Computed values

1. ScAl [Pm-3m], F migration by the interstitial mechanism: RPBE + harmonic transition-state theory on rescaled r2SCAN geometries and vibrations (remark: not checked against measurements) base-10 logarithm of the diffusivity D (m²/s) at 100 °C -18.6, base-10 logarithm of the diffusivity D (m²/s) at 400 °C -13.4, base-10 logarithm of the diffusivity D (m²/s) at 800 °C -11.0, apparent activation energy of the diffusion coefficient at 400 °C 0.86 eV, log₁₀[D₀/(m² s⁻¹)] at 400 °C -6.9
2. Ni2Al3 [No. 164], interstitial H (H_{i}) diffusion, tunnelling ignored, direction of most rapid transport, little directional dependence: r2SCAN+rVV10 + harmonic transition-state theory on rescaled r2SCAN geometries and vibrations (remark: not checked against measurements) base-10 logarithm of the diffusivity D (m²/s) at 100 °C -14.5, base-10 logarithm of the diffusivity D (m²/s) at 400 °C -10.7, base-10 logarithm of the diffusivity D (m²/s) at 800 °C -8.9, apparent activation energy of the diffusion coefficient at 400 °C 0.63 eV, log₁₀[D₀/(m² s⁻¹)] at 400 °C -6.0
3. an extra Cl atom in amorphous WN, mean over cells, no tunneling: RPBE + harmonic transition-state theory on rescaled r2SCAN geometries and vibrations (remark: not checked against measurements; a most stable site has a host atom moved to another place, and a lower one may have been missed; the glass itself settled at a site, which makes this unsure; leaves out a cell with no converged saddle; for H in metallic glasses such barriers are mostly above the measured ones; a learned potential made the glass; may be off by several orders of magnitude) lg(D/(m²·s⁻¹)) at 25 °C -77.6, lg(D/(m²·s⁻¹)) at 100 °C -63.4, lg(D/(m²·s⁻¹)) at 400 °C -38.1
4. tungsten mononitride (WN) [No. 221], interstitial F (F_{i}) diffusion, host N pushed off its site and replaced by F in the relaxed initial state: r2SCAN + harmonic transition-state theory (remark: not checked against measurements; the lowest interstitial has a host atom off its site, which may take a high barrier to reach; in the undisturbed crystal it would dissolve less, bind to vacancies much more strongly and perhaps move faster; a lower path may have been missed; most of the impurity would be trapped at vacancies, so a measured diffusivity would be lower; reaching this path from the most stable site may cost more) base-10 logarithm of the diffusivity D (m²/s) at 100 °C -70.6, base-10 logarithm of the diffusivity D (m²/s) at 400 °C -42.3, base-10 logarithm of the diffusivity D (m²/s) at 800 °C -29.3, apparent activation energy of the diffusion coefficient at 400 °C 4.70 eV, log₁₀[D₀/(m² s⁻¹)] at 400 °C -7.2
5. titanium disilicide (TiSi2) [No. 63], interstitial H (H_{i}) diffusion, tunneling neglected, along the fastest direction [100]: PBEsol + harmonic transition-state theory on rescaled r2SCAN geometries and vibrations (remark: not checked against measurements; most of the impurity would be trapped at vacancies, so a measured diffusivity would be lower) base-10 logarithm of the diffusivity D (m²/s) at 100 °C -9.2, base-10 logarithm of the diffusivity D (m²/s) at 400 °C -7.9, base-10 logarithm of the diffusivity D (m²/s) at 800 °C -7.3, apparent activation energy of the diffusion coefficient at 400 °C 0.22 eV, log₁₀[D₀/(m² s⁻¹)] at 400 °C -6.3
6. Ta2AlC [No. 194], interstitial H (H_{i}) diffusion, tunneling neglected, along the fastest diffusion direction, which lies in the (001) plane: r2SCAN + harmonic transition-state theory (remark: not checked against measurements) base-10 logarithm of the diffusivity D (m²/s) at 100 °C -13.3, base-10 logarithm of the diffusivity D (m²/s) at 400 °C -10.2, base-10 logarithm of the diffusivity D (m²/s) at 800 °C -8.7, apparent activation energy of the diffusion coefficient at 400 °C 0.51 eV, log₁₀[D₀/(m² s⁻¹)] at 400 °C -6.3
7. rhodium metal (Rh) [No. 225], interstitial S (S_{i}) diffusion: r2SCAN+rVV10 + harmonic transition-state theory on rescaled r2SCAN geometries and vibrations (remark: not checked against measurements; the small cell strains the saddle, raising its energy; most of the impurity would be trapped at vacancies, so a measured diffusivity would be lower) base-10 logarithm of the diffusivity D (m²/s) at 100 °C -31.6, base-10 logarithm of the diffusivity D (m²/s) at 400 °C -20.2, base-10 logarithm of the diffusivity D (m²/s) at 800 °C -15.0, apparent activation energy of the diffusion coefficient at 400 °C 1.88 eV, log₁₀[D₀/(m² s⁻¹)] at 400 °C -6.2
8. titanium (Ti) [No. 194], interstitial C (C_{i}) diffusion, [001] direction, where diffusivity is lowest: PBEsol + harmonic transition-state theory on rescaled r2SCAN geometries and vibrations (remark: the same calculation in r2SCAN missed its lab check on diffusivities) base-10 logarithm of the diffusivity D (m²/s) at 100 °C -32.1, base-10 logarithm of the diffusivity D (m²/s) at 400 °C -20.4, base-10 logarithm of the diffusivity D (m²/s) at 800 °C -15.0, apparent activation energy of the diffusion coefficient at 400 °C 1.94 eV, log₁₀[D₀/(m² s⁻¹)] at 400 °C -5.8